crystal & space group & theory & remark & result \\
\hline
trigonal HfS$_{2}$(0001) on top of fluorite ThO$_{2}$(111) & - & r2SCAN+rVV10 with HSE06 band edges & - & ΔE$_{v}$ (HfS$_{2}$ relative to ThO$_{2}$) 0.468 eV; ΔE$_{c}$ (HfS$_{2}$ relative to ThO$_{2}$) -3.72 eV \\
fcc Ag(100)/cubic ScN(100) & - & r2SCAN+rVV10 & - & shortest distance across the interface 2.47 Å; interface dipole potential step ΔV 1.09 eV \\
Pbam PbZrO3(100) on R-3m B6P(10-11) & - & r2SCAN+rVV10 & - & work of separation 1.02 J/m2; shortest distance across the interface 1.44 Å; interface dipole potential step ΔV -1.26 eV \\
cubic YMg(100)/tetragonal CdGeAs$_{2}$(100) & - & r2SCAN+rVV10 & - & shortest distance across the interface 2.61 Å; interface dipole potential step ΔV -1.44 eV \\
tetragonal SrO$_{2}$(001) on top of ferroelectric orthorhombic ZrO$_{2}$(100) & - & r2SCAN+rVV10 with HSE06 band edges & - & ΔE$_{v}$ (SrO$_{2}$ relative to ZrO$_{2}$) 0.307 eV; ΔE$_{c}$ (SrO$_{2}$ relative to ZrO$_{2}$) -0.489 eV \\
fcc Cu(111)/hexagonal Pt$_{2}$Si$_{3}$(0001) & - & r2SCAN+rVV10 & - & work of separation 2.71 J/m2; shortest distance across the interface 2.23 Å; work function difference (Cu minus Pt$_{2}$Si$_{3}$) 0.517 eV \\
tetragonal Sr$_{3}$Ti$_{2}$O$_{7}$(001) contacted by cubic Ca(100) & - & r2SCAN+rVV10 with HSE06 band edges & this method failed a lab check: a barrier's change between two metals on one substrate & E$_{c}$ − E$_{F}$ at the interface 0.0862 eV; E$_{F}$ − E$_{v}$ at the interface 3.37 eV \\
2L-CrOBr & - & r2SCAN+rVV10 & this method failed a lab check: normal stiffness & out-of-plane interlayer force constant per unit area 47.7 GPa/nm \\
Pm-3m NbIr3(110) on Pnma Ca3SiO(100) & - & r2SCAN+rVV10 & this method failed a lab check: work of separation & work of separation 2.69 J/m2 \\
L10 CuAu(201) slab & P4/mmm & r2SCAN meta-GGA & - & surface energy γ 1.3 J/m2 \\
CdS/CdSe$_{0.3125}$S$_{0.6875}$ heterostructure, coherently strained to (001)-oriented InP & - & HSE06 + SOC & - & ΔE$_{c}$ (CdSe0.3125S0.6875 relative to CdS) -0.0492 eV; ΔE$_{v}$ (CdS relative to CdSe0.3125S0.6875) -0.256 eV; theoretical E$_{g}$(CdS) 2.09 eV; theoretical E$_{g}$(CdSe0.3125S0.6875) 1.79 eV \\
fcc Al(100)/orthorhombic Ru$_{5}$Si$_{3}$(010), fit 2 & - & r2SCAN+rVV10 & - & work of separation 3.55 J/m2; shortest distance across the interface 2.37 Å; work function difference (Al minus Ru$_{5}$Si$_{3}$) -0.424 eV \\